Calculated properties

With SevenNet-0+D3(BJ) (machine-learned potential), we obtain for LiScSn2O6 [R3] a formation energy of -2.29 eV/atom.
Calculations on MgAl2S4 [R-3m] with DFT-PBEsol (remark: doubtful: it includes the strain energy of another functional's geometry) yield a formation energy of -1.19 eV/atom.
With DFT-r2SCAN, we obtain for Mg3La3CoPd2 [P-62m] a formation energy of -0.40 eV/atom.
Calculations on GaAl2Sb3 [P3m1] (P3m1 order with 33% unlike pairs) with r2SCAN+D4 yield a formation energy of -0.21 eV/atom.
With MACE-MPA-0 (machine-learned potential), we obtain for CrPt4Au3 [I4/mmm] a formation energy of -0.03 eV/atom.
Calculations on Pb2SnHgTe4 [P2/m] with MS1 (remark: doubtful: it includes the strain energy of another functional's geometry) yield a formation energy of -0.24 eV/atom.
With PET-OMat-S (machine-learned potential), we obtain for Ti2Mn4Al3 [P-3m1] a formation energy of -0.33 eV/atom.
Calculations on ZrNbSi2P2 [P4mm] with DFT-PBEsol yield a formation energy of -0.84 eV/atom.